aluminium nitride (AlN), $\mathrm{Be_{Al}}$–$\mathrm{S_{N}}$ complex, lowest-energy configuration for each charge state | HSE06 hybrid DFT (remark: not checked against measurements) | relaxation volume in charge state 0: 6.7 Å³ | dE_f/dε for biaxial strain in the (001) plane, tension positive, q = 0: -137 meV/% | dE_f/dε for uniaxial stress ∥ [100] (ε > 0 in tension, q = 0, min. over orientations): -57 meV/% | strain derivative of the defect formation energy for uniaxial stress along [100] (tensile strain positive), charge state 0, maximum over defect orientations: -31 meV/%
gallium mononitride (GaN), $\mathrm{Be_{Ga}}$–$\mathrm{Mn_{Ga}}$ complex, lowest-energy configuration for each charge state | r2SCAN meta-GGA (remark: not checked against measurements) | relaxation volume for q = -1, E$_F$ at the VBM: -5.8 Å³ | relaxation volume (charge state -1, electron reservoir at the CBM): -11.5 Å³ | dΔE_f/dε for (001) in-plane biaxial strain (positive in tension), q = -1, ε$_F$ = 0 at the VBM: 97 meV/% | minimum ∂E$_{form}$/∂ε over orientations, uniaxial tension along [100] with lateral relaxation, charge state -1, Fermi level at E$_v$: 31 meV/% | maximum strain derivative of the defect formation energy over orientations, uniaxial tension along [100], charge state -1, Fermi level at the VBM: 37 meV/%
α-Al2O3 [R-3c], Zn on Al's site next to a vacancy of Al, in its lowest form at each charge | DD-r²SCAN (remark: the pair may not be bound; not checked against measurements) | relaxation volume for q = -3, E$_F$ at the VBM: 11.9 Å³ | relaxation volume (charge state -3, electron reservoir at the CBM): -12.3 Å³
monoclinic hafnium(IV) oxide, $\mathrm{In_{Hf}}$–$\mathrm{Ta_{Hf}}$ complex, lowest-energy configuration for each charge state | r2SCAN meta-GGA (remark: not checked against measurements) | relaxation volume for q = -1, E$_F$ at the VBM: 3.0 Å³ | relaxation volume (charge state -1, electron reservoir at the CBM): 2.1 Å³